{"compound": "gaseous AuCl(NH3)⁻", "system": "doublet, in loosely held pieces, anion of: amminechlorogold", "method": "ωB97X-D3(BJ)", "ZPE [eV]": 0.994, "lowest vibrational frequency in the harmonic approximation [cm^-1]": 45, "highest vibrational frequency in the harmonic approximation [cm^-1]": 3589}
{"compound": "gaseous InMe2(tBu)⁺", "system": "doublet, cation of: (tert-butyl)dimethylindium", "method": "ωB97X-D3(BJ)", "ZPE [eV]": 5.228}
{"compound": "gaseous BMe(NH3)⁺", "system": "doublet, cation of: ammine(methyl)boron", "method": "ωB97X-D3(BJ)", "ZPE [eV]": 2.119}
{"compound": "gaseous AsH2(tBu)", "system": "name: (tert-butyl)arsine", "method": "ωB97X-D3(BJ)", "ZPE [eV]": 3.767}
{"compound": "gaseous CF3CN", "system": "name: trifluoroacetonitrile", "method": "ωB97X-D3(BJ)", "ZPE [eV]": 0.627, "lowest vibrational frequency in the harmonic approximation [cm^-1]": 198, "highest vibrational frequency in the harmonic approximation [cm^-1]": 2435}
{"compound": "gaseous ReOF5⁻", "system": "doublet, anion of: pentafluorooxorhenium", "method": "ωB97X-D3(BJ)", "ZPE [eV]": 0.392, "lowest vibrational frequency in the harmonic approximation [cm^-1]": 156, "highest vibrational frequency in the harmonic approximation [cm^-1]": 1086}
{"compound": "gaseous GeMe3F⁺", "system": "doublet, cation of: fluorotrimethylgermane", "method": "ωB97X-D3(BJ)", "ZPE [eV]": 2.988}
{"compound": "gaseous Se(SiMe3)Cl", "system": "name: chloro(trimethylsilyl)selenium", "method": "ωB97X-D3(BJ)", "ZPE [eV]": 3.103}
{"compound": "gaseous GaH2(NHtBu)⁺", "system": "doublet, cation of: (tert-butylamido)dihydridogallium", "method": "ωB97X-D3(BJ)", "ZPE [eV]": 4.115}
{"compound": "gaseous MnS2⁺", "system": "triplet, rearranged, cation of: manganese disulfide", "method": "ωB97X-D3(BJ)", "ZPE [eV]": 0.075}
{"compound": "gaseous GaMe(AsH3)", "system": "name: (arsine)(methyl)gallium", "method": "ωB97X-D3(BJ)", "ZPE [eV]": 1.577}
{"compound": "gaseous InMe2(CH2SiMe3)", "system": "name: dimethyl(trimethylsilylmethyl)indium", "method": "ωB97X-D3(BJ)", "ZPE [eV]": 5.686}
{"compound": "gaseous LuCl3", "system": "name: lutetium trichloride", "method": "ωB97X-D3(BJ)", "ZPE [eV]": 0.079}
{"compound": "gaseous Ni(MeCp)2⁺", "system": "doublet, cation of: bis(methylcyclopentadienyl)nickel", "method": "ωB97X-D3(BJ)", "ZPE [eV]": 6.144}
{"compound": "gaseous PdCp(NH2)", "system": "name: amido(cyclopentadienyl)palladium", "method": "ωB97X-D3(BJ)", "ZPE [eV]": 2.982}
{"compound": "gaseous AlHBr⁻", "system": "singlet, anion of: bromohydridoaluminium", "method": "ωB97X-D3(BJ)", "ZPE [eV]": 0.147}
{"compound": "gaseous Mo(OH)3", "system": "name: trihydroxomolybdenum", "method": "ωB97X-D3(BJ)", "ZPE [eV]": 1.079, "lowest vibrational frequency in the harmonic approximation [cm^-1]": 149, "highest vibrational frequency in the harmonic approximation [cm^-1]": 3870}
{"compound": "gaseous P(OMe)3⁺", "system": "doublet, cation of: trimethoxyphosphine", "method": "ωB97X-D3(BJ)", "ZPE [eV]": 3.540}
{"compound": "gaseous Al(CH2Ph)Cl2⁺", "system": "doublet, cation of: (benzyl)dichloroaluminium", "method": "ωB97X-D3(BJ)", "ZPE [eV]": 3.322}
{"compound": "gaseous NbI5⁻", "system": "doublet, anion of: niobium pentaiodide", "method": "ωB97X-D3(BJ)", "ZPE [eV]": 0.090, "lowest vibrational frequency in the harmonic approximation [cm^-1]": 19, "highest vibrational frequency in the harmonic approximation [cm^-1]": 263}
{"compound": "gaseous SbClBr2⁺", "system": "doublet, cation of: dibromochloroantimony", "method": "ωB97X-D3(BJ)", "ZPE [eV]": 0.078}
{"compound": "gaseous GeMeCl", "system": "name: chloro(methyl)germanium", "method": "ωB97X-D3(BJ)", "ZPE [eV]": 0.999, "lowest vibrational frequency in the harmonic approximation [cm^-1]": 100, "highest vibrational frequency in the harmonic approximation [cm^-1]": 3152}
{"compound": "gaseous SnF4(OH2)⁻", "system": "doublet, in loosely held pieces, anion of: aquatetrafluorotin", "method": "ωB97X-D3(BJ)", "ZPE [eV]": 0.856, "lowest vibrational frequency in the harmonic approximation [cm^-1]": 28, "highest vibrational frequency in the harmonic approximation [cm^-1]": 3816}
{"compound": "gaseous Ru(CO)3(PMe3)", "system": "name: tricarbonyl(trimethylphosphine)ruthenium", "method": "ωB97X-D3(BJ)", "ZPE [eV]": 3.831}
{"compound": "gaseous InBr3(SMe2)⁺", "system": "doublet, in loosely held pieces, cation of: tribromo(dimethyl sulfide)indium", "method": "ωB97X-D3(BJ)", "remark": "DFT may falsely share the charge between the ion's pieces", "ZPE [eV]": 2.165}
{"compound": "gaseous HfBr(NMe2)3", "system": "name: bromotris(dimethylamido)hafnium", "method": "ωB97X-D3(BJ)", "ZPE [eV]": 6.715}
{"compound": "gaseous SnCl(NH2)⁺", "system": "doublet, cation of: amidochlorotin", "method": "ωB97X-D3(BJ)", "ZPE [eV]": 0.650, "lowest vibrational frequency in the harmonic approximation [cm^-1]": 69, "highest vibrational frequency in the harmonic approximation [cm^-1]": 3532}
{"compound": "gaseous N2F4⁻", "system": "doublet, in loosely held pieces, anion of: tetrafluorohydrazine", "method": "ωB97X-D3(BJ)", "ZPE [eV]": 0.393, "lowest vibrational frequency in the harmonic approximation [cm^-1]": 106, "highest vibrational frequency in the harmonic approximation [cm^-1]": 1330}
{"compound": "gaseous SiMe2I⁻", "system": "singlet, anion of: iododimethylsilicon", "method": "ωB97X-D3(BJ)", "ZPE [eV]": 2.001}
{"compound": "gaseous LuF3⁺", "system": "doublet, cation of: lutetium trifluoride", "method": "ωB97X-D3(BJ)", "ZPE [eV]": 0.131}
{"compound": "gaseous Ir(Me-amd)2⁻", "system": "singlet, anion of: bis(N,N'-dimethylacetamidinato)iridium", "method": "ωB97X-D3(BJ)", "remark": "more diffuse functions might bind the anion more", "ZPE [eV]": 7.101}
{"compound": "gaseous CF3I", "system": "name: trifluoroiodomethane", "method": "ωB97X-D3(BJ)", "ZPE [eV]": 0.384, "lowest vibrational frequency in the harmonic approximation [cm^-1]": 271, "highest vibrational frequency in the harmonic approximation [cm^-1]": 1207}